{"formula": "reaction N2H4* → 2 NH2* on Ru(0001) precovered with 3.1 Me-amd per nm²", "case": "1.59 nm² cell, Me-amd: N,N'-dimethylacetamidinate", "xc": "harmonic transition-state theory on r2SCAN+rVV10//rev-vdW-DF2", "remark": "the same calculation in rev-vdW-DF2 missed its lab check on clean surfaces' barriers", "log₁₀ of the forward rate constant kf (s⁻¹) at 200 °C": 7.8, "log₁₀ of the forward rate constant kf (s⁻¹) at 300 °C": 8.7, "log₁₀ of the forward rate constant kf (s⁻¹) at 400 °C": 9.3, "log10(k_rev/s⁻¹) at 300 °C, per site at unit coverages": -11.2}
{"formula": "zinc-doped GaSb (F-43m) with a dopant concentration of 2.7×10²⁰ atoms/cm³ (1.56% of the gallium replaced)", "case": "periodic array of neutral dopants, at the undoped r2SCAN+rVV10 lattice, no spin-orbit coupling", "xc": "TASK on r2SCAN geometries", "remark": "the same calculation in HSE06 missed its lab check", "theoretical Δ(EC − EV) on doping for the host-like band edges [eV]": -0.019}
{"formula": "TiAlN₂", "sg": "#141", "case": "B interstitial defect (Bᵢ), most stable site, B next to 3 N and 1 Al, B taken from B2H6 with release of H2", "xc": "RPBE on rescaled r2SCAN geometries", "remark": "not checked against measurements", "E_sol (no ZPE) [eV]": 5.21, "solution energy including r2SCAN zero-point energy [eV]": 4.94}
{"formula": "amorphous In-Ga-Zn oxide (In:Ga:Zn = 1:3:6)", "case": "O atom (bonded to 1 In, 1 Ga and 2 Zn; 2.51 Å from the defect) at an O vacancy holding one H (charge -1; as H on metal; the missing O was bonded to 1 In, 1 Ga and 2 Zn; nearest metals Zn at 1.6 Å, Zn at 1.8 Å, Ga at 2.2 Å, In at 2.3 Å and Zn at 2.6 Å)", "xc": "LAK on r2SCAN geometries", "remark": "such values missed their lab check; a learned potential made the glass; it may ionize in a larger cell; metals trap two of the electrons, and in HSE06 such forms are almost never as stable as charge +1", "¹⁷O C_Q [MHz]": 2.62}